Simulation summary

NaCl-type GdP by OFR2 => magnetic moment 3.49 μB per atom
SrLaNiO4 (space group I4mm), (100) surface, 5.7 Å film by r2SCAN => magnetic moment 0.18 μB per atom
tetragonal Gd2O2Te(1 0 1) slab (space group I4/mmm, tetragonal), film thickness 11.2 Å by PBEsol+SOC => magnetic moment 2.78 μB per atom
Fe2PtAu, (110) film, about 8 Å thick, with Ag for the outermost Au by LDA => magnetic moment 1.53 μB per atom
CsVS3, (100)-oriented film, roughly 10 angstroms thick, using the ordered phase's crystallographic axes by MS1 => magnetic moment 0.20 μB per atom
SrAgCrTe3 (space group P21/m) by optB88-vdW => magnetic moment 0.50 μB per atom
tetragonal Ir5CoAl4 (space group P4/mmm, tetragonal) by PBEsol => magnetic moment 0.28 μB per atom
Co2Pt2Ni7 (space group C2/m), (100) surface, 11.4 Å film by HSE06 => magnetic moment 1.03 μB per atom
MoVPt2Se8 (space group P2), sheet, 1 layer by r2SCAN+rVV10 (remark: doubtful) => magnetic moment 0.08 μB per atom
Cr2Rh5, (001)-oriented film, ~10 Å slab cut parallel to {11-23} of the hexagonal parent structure, with Au occupying the outermost Rh sites by N12 (remark: doubtful) => magnetic moment 0.14 μB per atom
monoclinic Na2US3 (space group C2/m, monoclinic) by HSE06 => magnetic moment 0.33 μB per atom
trigonal Pt7Ni2(11-20) slab (space group P-31m, trigonal), film thickness 4.7 Å by HSE06 => magnetic moment 0.45 μB per atom
tetragonal CaMnIrGe2 (space group I-4m2, tetragonal) by HISS => magnetic moment 0.70 μB per atom
hexagonal Mn3N(11-20) slab (space group P-6m2, hexagonal), film thickness 7.7 Å by r2SCAN (remark: doubtful) => magnetic moment 0.57 μB per atom
tetragonal CoPt2Pd(1 1 0) slab (space group P4/mmm, tetragonal), film thickness 5.7 Å by PBEsol => magnetic moment 0.74 μB per atom
MnFe2Ni3 (space group Amm2), (110) surface, 6.1 Å film by BLYP => magnetic moment 1.76 μB per atom
monoclinic VPt2SSe5 (space group Cm, monoclinic), two-dimensional (2D) nanosheet, 2 ML by r2SCAN => magnetic moment 0.11 μB per atom
tetragonal OsO2Cl2 (space group I4/mmm, tetragonal), two-dimensional (2D) nanosheet, layer number N = 1 by HSE06+D3(BJ) (remark: doubtful) => magnetic moment 0.23 μB per atom
orthorhombic HfCo6Ga5(0 1 0) slab (space group Cmmm, orthorhombic), film thickness 6.1 Å by r2SCAN (remark: doubtful) => magnetic moment 0.42 μB per atom
RuCo2GeSi2 (space group P4mm), (110) surface, 8.1 Å film by PBEsol => magnetic moment 0.02 μB per atom
monoclinic Ni2PtF8(0 0 1) slab (space group C2/m, monoclinic), film thickness 4.2 Å by PBEsol+SOC (remark: not the ground state) => magnetic moment 0.36 μB per atom
orthorhombic Mn3Pt2Ni5(1 1 0) slab (space group Pmmm, orthorhombic), film thickness 6.3 Å by HSE06 => magnetic moment 1.79 μB per atom
tetragonal Fe7Co(1 0 0) slab (space group I4/mmm, tetragonal), film thickness 5.9 Å by PBEsol => magnetic moment 2.46 μB per atom
monoclinic Ga2V2O7(0 1 0) slab (space group C2/m, monoclinic), film thickness 12.8 Å by MGGAC => magnetic moment 0.18 μB per atom
cubic Co4InO8 (space group F-43m, cubic) by HSE06 => magnetic moment 0.08 μB per atom
SrCoNi2 (space group R-3m), (11-20) surface, 4.0 Å film by mBEEF => magnetic moment 0.84 μB per atom
TaCuZn2, (110)-oriented film, roughly 8 Å in thickness, outermost Cu sites occupied by Co by r2SCAN => magnetic moment 0.18 μB per atom
MnGaSn (space group I4/mmm) by HSE06 => magnetic moment 1.15 μB per atom
rhombohedral Pt2PdNi4(11-20) slab (space group R3m, rhombohedral), film thickness 5.3 Å by PBEsol => magnetic moment 0.58 μB per atom
Ru2Co3, (100)-oriented film, approx. thickness: 11 Å, orientation: {211} (parent cubic basis), substitution: Ag for outermost Ru by PBEsol (remark: doubtful) => magnetic moment 0.40 μB per atom
tetragonal V5RuFe4(1 1 0) slab (space group P4/mmm, tetragonal), film thickness 8.1 Å by PBEsol => magnetic moment 0.06 μB per atom
orthorhombic BaSr2RhO5(1 0 0) slab (space group Immm, orthorhombic), film thickness 3.8 Å by HSEsol => magnetic moment 0.11 μB per atom